DFT results

orthorhombic AgAuCuIn (space group Pmm2, #25), 2:2 superlattice
functional: r2SCAN
volume: 17.2 A^3/atom

InGaSeTe, sheet
functional: HSE06@PBE
calculated minimum direct energy gap: 1.027 eV

rhombohedral Nb₂S₂TeSe (space group R3m, #160), 2:2 superlattice
functional: rev-vdW-DF2
volume: 22.0 A^3/atom

monoclinic ZrSnS₃Te (space group P2, #3), 2:2 superlattice
functional: PBEsol
orientationally averaged effective hole mass (harmonic average): 2.018 m0

SnZnSe₂, 2D sheet, bilayer, parallel stacking, Se over Se
functional: LDA
calculated minimum direct energy gap: 0.707 eV

monoclinic Ta₄AsP₃ (space group Cm, #8)
functional: PBE
mass density: 11.35 g cm⁻³
average nearest-neighbor distance: 2.546 angstrom
length of lattice vector a: 11.98 angstrom
unit-cell parameter b: 3.355 angstrom
lattice constant c: 6.768 angstrom
conventional unit-cell parameter β: 106.4 °

hexagonal PbSiC₂ (space group P6₃mc, #186)
functional: PBE+D3(BJ)
volume: 14.2 A^3/atom

trigonal Pt₂SeSTe₂ (space group P3m1, #156), 1:1 superlattice
functional: PBE
remark: doubtful: it includes the strain energy of another functional's geometry
heat of formation: -0.29 eV per atom

trigonal Rb₂Au₆P₂IBr (space group P3m1, #156), 1:1 superlattice
functional: SevenNet-l3i5 (machine-learned potential)
elastic constant C44: 5.91 GPa

Al2B2N2AsP (space group P3m1), 3 + 3 superlattice
functional: PBE
mass density: 3.590 g cm⁻³
average nearest-neighbor distance: 1.790 angstrom
length of lattice vector a: 3.221 angstrom
lattice constant c: 32.36 angstrom
mean separation ⟨d⟩ between phosphorus and its 3 closest neighbors: 2.006 angstrom
mean separation ⟨d⟩ between arsenic and its 3 closest neighbors: 2.044 angstrom

rhombohedral ZnCdC₂O₆ (space group R32, #155), 2:2 superlattice
functional: rVV10
electron band mass: 0.71 m0

orthorhombic NbWCN (space group Pmm2, #25)
functional: PET-OMAD-S (machine-learned potential)
volume: 10.5 A^3/atom

VS2, sheet
functional: PBE+D3(BJ)
near-Fermi-level density of states (DOS, window half-width ≈ 0.2 eV): 0.342 states/eV per atom
degree of spin polarisation around EF: -8.44 %
largest on-site spin moment: 0.868 μB

indium(III) telluride (In₂Te₃), 2D sheet, parallel-stacked bilayer, Te on top of In
functional: rVV10
work function φ: 5.35 eV

orthorhombic Ni₄PtGeSi₂ (space group Pmm2, #25), 1:1 superlattice
functional: PBE
heat of formation: -0.30 eV per atom

rhombohedral CoPd (space group R3̄m, #166), 2:2 superlattice
functional: PET-OMat-S (machine-learned potential)
volume: 13.3 A^3/atom

hafnium diselenide (HfSe₂), 2D sheet, bilayer, parallel stacking, Se above subsurface Se
functional: PBE+D3(BJ)
bilayer binding energy: 0.409 J/m2

orthorhombic Mg₂ZnCdHg₂Te₆ (space group Pmn2₁, #31), 2:2 superlattice
functional: r2SCAN
mean separation ⟨d⟩ between zinc and its 4 closest neighbors: 2.688 angstrom

GaSe, sheet
functional: HSE06@PBE
CBM depth below vacuum: 3.45 eV

trigonal Al₂AsP (space group P3m1, #156), 3:3 superlattice
functional: MACE-MPA-0 (machine-learned potential)
volume: 22.1 A^3/atom

trigonal In₃GaTe₂S₂ (space group P3m1, #156)
functional: rev-vdW-DF2
volume: 30.1 A^3/atom

orthorhombic Rh₂SiGe (space group Pmc2₁, #26), 1:1 superlattice
functional: SevenNet-0 (machine-learned potential)
Debye temperature ΘD from the average sound velocity: 301.5 K

indium monosulfide (InS), 2D sheet
functional: optB88-vdW
valence band maximum below the vacuum level: 6.72 eV

rhombohedral LaYCF (space group R3̄m, #166), 2:2 superlattice
functional: PBEsol
heat of formation: -1.55 eV per atom